With DLPNO-CCSD(T)/CBS//B3LYP-D4 plus ωB97M-V/SMD solvation, we obtain for the aqueous cleavage of the Ge-Si bond of Ge(SiH3)(OH)2-SiH3 (a cluster model of SiGe) by HF2⁻ (3 further explicit waters, etchant at 1 mol/L, an alternative to the lowest path found, direct path with no adduct) (remark: this method missed its lab check; ωB97M-V's barriers for Ge and SiGe are far above those from measured etch rates) a Gibbs free energy barrier at 25 °C (largest rise from the reactants or any preceding minimum) of 143.8 kJ mol⁻¹.
Calculations on the breaking of the Ge-Si bond in a cluster model of SiGe, GeH$_{3}$-SiH$_{3}$, on reaction with F⁻ in the aqueous phase (3 further explicit waters, etchant at 1 mol/L, direct path with no adduct) with DLPNO-CCSD(T)/CBS//B3LYP-D4 plus ωB97M-V/SMD solvation (remark: this method missed its lab check) yield a relative Gibbs energy of the pre-reactive complex (25 °C, separated reactants as zero) of 35.6 kJ mol⁻¹, a Gibbs energy of the first intermediate relative to the separated reactants (with the bond broken and a new group on the center, 25 °C) of 173.1 kJ/mol, a Gibbs free energy change at 25 °C from the separated reactants to the second intermediate, with the bond broken and a new group bonded to the central atom of 171.3 kJ mol⁻¹, a free energy of the H-transfer transition state TS3 relative to the isolated reactants at 25 °C of 181.6 kJ mol⁻¹ and a relative Gibbs energy of the post-reaction complex (25 °C, separated reactants as zero) of 52.2 kJ mol⁻¹.
With r2SCAN on r2SCAN+rVV10 geometries, we obtain for a substrate-free HfO$_{2}$ film with a thickness of 8 cation layers, cut parallel to the (110) plane of the polar Pca21 crystal (polar axis c, with 5 H2O taken up on each face per 36 Å² cell) (remark: the same calculation in r2SCAN+rVV10 missed its lab check) a surface energy per unit area (mean of both faces, relative to the crystal and free H2O at 0 K) of -0.90 J/m2 and an energy of adsorption on the initially bare film, per H$_{2}$O (negative when energetically favoured) of -1.241 eV.
Calculations on substitutional Sb at a site 2.2 Å below the Ir(111) surface with r2SCAN+rVV10 on rescaled rev-vdW-DF2 geometries (remark: the same calculation in rev-vdW-DF2 missed its lab check on pure metals) yield a reaction energy of Sb-for-Ir substitution by SbH$_{3}$ gas, with 3/2 H$_{2}$(g) and solid Ir as by-products of -0.42 eV and a segregation energy relative to the equivalent site 4.4 Å below the surface (negative if this site is favored) of -0.26 eV.
With LDA on rescaled PBEsol geometries, we obtain for the (5 -1 1) face of cubic copper (space group #225) (unreconstructed, vicinal to (100)) (remark: not checked against measurements) a surface energy per unit area of 2.08 J/m2.
Calculations on substitutional S on W sites at the WSi$_{2}$(110)/TiN(111) interface (tetragonal WSi$_{2}$, N-terminated TiN) (one solute atom per 0.71 nm², matched at 4:9 surface cells, rotated by 0.2°, TiN strained by 1.2% and 0.4%) with RPBE (remark: the same calculation in r2SCAN missed its lab check; an idealized interface, with no sites tried inside the TiN; a lower, rearranged form isn't counted) yield a solute-induced change in the work of separation per solute atom in the Rice-Wang model, solute on the WSi$_{2}$ side after fracture (negative = embrittling) of -3.62 eV.
With HSE06 on r2SCAN+rVV10 geometries, we obtain for Hf$_{0.5}$Zr$_{0.5}$O$_{2}$:Sc (Pca2₁, 6.25% cation-site substitution, 1.56% of O sites vacant for charge balance) ((111) film at +1% biaxial strain, one quasi-random Hf15Zr15Sc2O63 cell, uniform polarization reversal with the polar and spacer layers swapping roles) (remark: not checked against measurements) a polarization reversal barrier of 44.5 meV per formula unit.
Calculations on the surface reaction SiH$_{4}$_ads + I_ads → SiH$_{3}$_ads + HI_ads on Si-terminated tetragonal MoSi$_{2}$(112) with r2SCAN+rVV10//rev-vdW-DF2 (remark: the same calculation in rev-vdW-DF2 missed its lab check) yield an E$_{a}$ relative to separately adsorbed reactants of 1.14 eV.